Calculated properties

We ran transition-state theory on r²SCAN+rVV10 on the reaction Si-O + H2O → Si-OH + H-O of one molecule with one Si-O bond in amorphous-phase Si2N2O (attack at the Si of one SiO3N1 unit, 1.61 Å bond taken as typical, leaving O shared by 2 Si with a bridging angle of 122°) (remark: not checked against measurements; a learned potential made the glass; the attacked bond doesn't fully break; no tunnelling or back reaction) and found that its common logarithm of the preexponential factor A in s⁻¹ (T = 25 °C, zero-point contribution included) is 14.0, its common logarithm of the rate constant in s⁻¹ at T = 400 °C, given a molecule neighboring the bond is -5.9, its reaction rate per bond at 400 °C in equilibrium with a gas reservoir at 1 bar (log10 of the value in s⁻¹) is -13.0, its common logarithm of the preexponential factor A in s⁻¹ (T = 400 °C, zero-point contribution included) is 13.2, its common logarithm of the rate constant in s⁻¹ at T = 900 °C, given a molecule neighboring the bond is 2.0 and its reaction rate per bond at 900 °C in equilibrium with a gas reservoir at 1 bar (log10 of the value in s⁻¹) is -5.3.
We ran RPBE ΔSCF on r²SCAN+rVV10 geometries on an O atom (in Cl2MoO2; bonded to Mo, and to Al of the surface) of reacted MoO2Cl2 (split into Cl2MoO (on Al and Ru) and O (on Al and Ru)) on bare RuAl(110) (coverage 1.00 per nm²) (remark: its lab check passed, but had no case like this; other products may be lower) and found that its BE(O 1s) relative to the Fermi edge with single-line experimental calibration is 530.20 eV.
We ran r²SCAN+rVV10 on the reaction Si-C + H2O → Si-OH + H-C of one molecule with one Si-C bond in a-SiCN:H (39 at.% H, Si36N22C28H54) (in the product state for a single 1.92 Å bond selected for its low transition-state energy, attacked Si coordinated by 2 N and 2 C, leaving C by 1 H and 3 Si at 93°, 102° and 146° to that bond) (remark: the glass is a bond-switching model) and found that its internuclear distance r between the attacked silicon and the leaving carbon is 3.06 angstrom, its d(Si–O) between the attacked atom and the O from the molecule is 1.66 angstrom, its O(molecule)–H(transferred) distance is 1.83 angstrom and its distance between the leaving C and the transferred H is 1.09 angstrom.
We ran scalar-relativistic ωB97M-V on an isolated Ti⁰–Sn⁰ atom pair (head-on approach along the lowest potential curve found, at the stated c.m. energy) (remark: not checked against measurements) and found that its turning-point distance for a collision energy of 1 eV is 2.089 angstrom, its turning-point distance for a collision energy of 3 eV is 1.936 angstrom, its turning-point distance for a collision energy of 10 eV is 1.682 angstrom, its turning-point distance for a collision energy of 30 eV is 1.419 angstrom, its turning-point distance for a collision energy of 100 eV is 1.119 angstrom and its turning-point distance for a collision energy of 300 eV is 0.846 angstrom.
We ran DFT (r2SCAN) on asymmetric Σ75 boundary between bcc Mo grains with (3 -4 0) and (2 -11 10) boundary planes, misorientation 52.2°, with an interstitial O atom (number 135 of 142 candidate sites, most stable first, ranked by a machine-learned force field, solute areal density 0.67 nm⁻²) and found that its minimum O-Mo internuclear distance is 1.92 angstrom, its q_Bader(O solute) is -1.25 e and its Voronoi volume of the O solute is 10.1 Å³.
We ran DFT (r2SCAN) on wurtzite AlN with 16.7% Zn and 16.7% Hf on the cation sublattice ((0001) thin film under +3% biaxial strain, one quasirandom Al32Zn8Hf8N48 supercell) (remark: the same calculation in r2SCAN+rVV10 missed its lab check) and found that its optical dielectric constant normal to the c-axis is 5.09 and its electronic contribution-only relative permittivity ε_∞,33, 3 ∥ c is 5.32.
When Li2AgIn (F-43m) is calculated with RPBE + Boltzmann transport with electron-phonon scattering (remark: the same calculation in r2SCAN missed its lab check on Hall coefficients for a constant mean free path), the ordinary Hall coefficient R_0 in the weak-field limit at 295 K (negative for electron-like carriers) is 1.61 ×10⁻¹⁰ m³/C and the μ_Hall (T = 295 K, e-ph scattering only) is 17 cm² V⁻¹ s⁻¹.
We ran PBE0-D3(BJ)//ωB97X-D3(BJ) on the gas-phase reaction e + WF4(NH2) → NH2⁺ + WF4 + 2e (remark: not checked against measurements) and found that its 0 K thermochemical threshold energy is 14.80 eV.
We ran RPBE//rev-vdW-DF2 on CN adsorbed on the (10-12) facet of TaSi2 with Si as the terminating layer (remark: the same calculation in rev-vdW-DF2 missed its lab check; the surface itself rearranges) and found that its formation energy E_f with respect to gaseous CH4, NH3 and H2 is 2.59 eV.
When Rh on Si's site in 4H-SiC (P63mc) (on the hexagonal site of Si, net spin 0 μB at charge +1 and 1 μB at charge 0) is calculated with DFT (r2SCAN) (remark: such values missed their lab check), the reorganization energy in charge state +1, from the optimized geometry of charge state 0 is 0.28 eV, the dimensionless Huang–Rhys coupling constant S for the defect relaxing in charge state +1 from its charge 0 geometry is 4.0, the effective phonon energy ħΩ in charge state +1, along the +1/0 configuration coordinate is 60 meV, the reorganization energy in charge state 0, from the optimized geometry of charge state +1 is 0.29 eV, the dimensionless Huang–Rhys coupling constant S for the defect relaxing in charge state 0 from its charge +1 geometry is 4.1 and the effective phonon energy ħΩ in charge state 0, along the +1/0 configuration coordinate is 62 meV.
We ran transition-state theory on rev-vdW-DF2//r²SCAN+rVV10 on methanethiol adsorbed on amorphous Si3N4 with 4.3×10¹⁴ cm⁻² NH2 and 4.3×10¹⁴ cm⁻² NH (1.16 nm² supercell) (remark: not checked against measurements; one patch of a glass that a learned potential made; the slab has a lower form) and found that its molecular desorption activation energy from the local Arrhenius slope at 250 °C is 0.48 eV, its decadic logarithm of the molecular desorption rate constant in s⁻¹ at 150 °C is 10.3, its decadic logarithm of the molecular desorption rate constant in s⁻¹ at 250 °C is 11.4, its decadic logarithm of the molecular desorption rate constant in s⁻¹ at 350 °C is 12.1 and its decadic logarithm of the molecular desorption rate constant in s⁻¹ at 450 °C is 12.6.
When AlCl3 on AlN(10-10) capped by one F per surface Al and one H per surface N (associative (non-dissociative) adsorption at 1.08 nm⁻²) is calculated with rev-vdW-DF2//r²SCAN+rVV10 (remark: not checked against measurements; counts from the monomer, though the vapour can be largely dimers), the electronic adsorption energy ΔE_ads, exothermic negative is -1.15 eV.
When a Zn atom (bonded to 4 O; 2.98 Å from the defect) at interstitial H (charge -1; as a hydroxyl; nearest metals Ga at 2.6 Å, In at 2.7 Å, In at 2.7 Å, In at 2.9 Å and Zn at 3.0 Å) in amorphous InGaZnO4 of low density (5.24 g/cm³) is calculated with DFT (r2SCAN) (remark: such values missed their lab check; a learned potential made the glass; metals trap two of the electrons, and in HSE06 such forms are almost never as stable as charge +1; includes a lasting rearrangement of the glass), the ⁶⁷Zn quadrupolar coupling constant C_Q is -28.5 MHz and the EFG asymmetry parameter η is 0.79.
When thermal atomic layer deposition of Al3Ti from Ti(CH3)Cl3, followed by Al(CH3)3 and then H2, on the Al-terminated Al3Ti(110) surface (doses: 10 Pa for 2 s then 100 Pa for 10 s then 100 Pa for 10 s, with 5 s purges) is calculated with a mean-field microkinetic model on optB88-vdW//rev-vdW-DF2 (worse than guessing on published processes) (remark: this model missed its lab check; the model has no sink for the precursor's carbon, so any that stays limits growth; saturation is unsure, as dense layers rebuild the surface; the cycles deposit an excess of the co-reactant's metal, with solid C favoured; the co-reactant alone keeps depositing its own metal), the net Al GPC at 400 °C is 2.5 atoms/nm² and the net Ti GPC at 400 °C is 0.017 atoms/nm².
When the gas-phase reaction Nb(vinyl)Cl4 → NbCl4 + vinyl is calculated with CCSD(T)//PBE0-D3(BJ) (remark: not checked against measurements), the enthalpy of bond dissociation at 298 K is 200.9 kJ mol⁻¹.
We ran ωB97M-V/SMD//B3LYP-D4 on Si-O bond breaking by HF(aq) plus H3O⁺(aq) in SiO2 modeled as a Si(OSiH3)2F-OSiH3 cluster (explicit solvation by 3 extra waters, 1 molar etchant in preassociated form, associative channel) (remark: this method missed its lab check) and found that its electronic complexation energy (reactant complex minus separated reactants) is -40.2 kJ mol⁻¹, its electronic energy of the first saddle point (Si–F bond making with H transfer) relative to the separated-reactant asymptote is -18.5 kJ mol⁻¹, its electronic energy of the first intermediate (adduct) relative to the separated reactants is -33.7 kJ mol⁻¹, its ΔE(TS2, H transfer) relative to separated reactants is -21.3 kJ mol⁻¹, its ΔE_elec of INT2 (adduct) vs. separated reactants is -30.1 kJ mol⁻¹ and its electronic energy of TS3 (Si-O bond cleavage) relative to the separated reactants is -26.1 kJ mol⁻¹.
When the fcc Cu(111) / CsCl-type NiAl(110) junction (listed from the bottom up, matched at 16:8 surface cells, strained by up to 2.6%, each crystal's close-packed rows turned from the last one's by 10°) is calculated with DFT (r2SCAN) (remark: an idealized interface), the d_⊥ between lower Cu and upper NiAl is 2.17 angstrom, the shortest interfacial Cu–Al bond length, lower Cu to upper NiAl is 2.37 angstrom and the shortest interfacial Cu–Ni bond length, lower Cu to upper NiAl is 2.36 angstrom.
When the gas-phase reaction Al(OMe)3 → Al(OMe)2 + OMe is calculated with ωB97M-V//PBE0-D3(BJ) (remark: not checked against measurements), the enthalpy of bond dissociation at 298 K is 478.5 kJ mol⁻¹, the Gibbs energy change on reaction at 298 K and 1 bar is 425 kJ mol⁻¹, the Gibbs energy change on reaction at 500 K and 1 bar is 387 kJ mol⁻¹ and the Gibbs energy change on reaction at 700 K and 1 bar is 349 kJ mol⁻¹.
We ran rev-vdW-DF2//r²SCAN+rVV10 on the etch step *WBr2 + *Br → WBr3(g) (the W is an adatom, and takes Br from the terrace) on W(110) bearing 0.9 terrace Br per nm² (1.13 nm² surface cell) (remark: not checked against measurements; the open-shell product is less sure) and found that its reaction energy with the separated products as the final state is 6.98 eV and its desorption energy of the gaseous reaction product is 5.92 eV.
When an N atom (bonded to 2 Si at 1.75 to 1.78 Å and 1 Ga at 1.98 Å; 2.7 Å from the defect's centre; 1.3 Å into the amorphous Si3N4 from the interface at the Ga face (0001) of GaN) at an N vacancy (charge -1; 1.5 Å into the amorphous Si3N4 from the interface at the Ga face (0001) of GaN) in a stack of GaN with Si3N4 films on its polar faces is calculated with PBEsol ΔSCF on HSE06 geometries (remark: atoms' shifts narrowly missed their lab check; one small model of the interface; a bond of the stack has broken; includes this model's interface dipole), the N 1s binding energy minus its average over interior sites of the GaN without the defect is -0.71 eV, the initial-state part of ΔE_B(N 1s) w.r.t. the mean E_B of interior sites in GaN with the defect absent is -1.06 eV and the screening part of ΔBE(N 1s) vs. avg. BE inside defect-free GaN is 0.35 eV.
We ran LAK on substitutional Cl_O in the a-SiO2-based stack between Ru(0001) electrodes, O excess 1.1 nm⁻² (interface #1, 2.1 Å from the electrode's outermost atomic layer, first shell of 1 Ru and 1 Si, 10.5×10¹³/cm²) (remark: one site in one model; the defect moves or rebonds away from this site) and found that its Bader charge transfer from defect to electrode, in electrons gained by the electrode is 0.07 and its Q_Bader(Cl) is -0.53 e.
When nickel at an interstitial site in cubic boron monoarsenide is calculated with hybrid DFT (HSE06) (remark: a lower state may be missing; a further charge may be stable; this method missed its lab check), the most positive stable charge state is 1 e and the lowest stable charge state is 0.00 e.
We ran r²SCAN+rVV10//rev-vdW-DF2 on the reaction Al(CH3CH(CH2)CH3)2Br* → Al(CH3CH(CH2)CH3)2* + Br* on Al-terminated Al3Ta(110) (remark: the same calculation in rev-vdW-DF2 missed its lab check; the top lies below the separated reactants or products) and found that its transition-state energy relative to the adsorbed reactant is 0.33 eV and its transition-state energy referenced to the vapor-phase reactant is -1.55 eV.
When Al-site Mg paired with Al-site Hf at the (10-10) 180° domain boundary in AlN (wurtzite) (IDB*-type inversion domain wall (zigzag), defect in the 0 charge state at (0.333, 0.667, 0) and (-0.667, -0.333, 0) of the non-polar reference cell, areal defect density 1/93 Å⁻², flat-wall migration) is calculated with LDA on r²SCAN+rVV10 geometries (remark: not checked against measurements), the highest overall energy barrier for domain-wall motion past the defect in the easier direction is 3.085 eV, the overall migration barrier of the domain wall past the defect in the harder direction is 3.168 eV and the pristine-wall migration barrier for the same area of wall is 2.976 eV.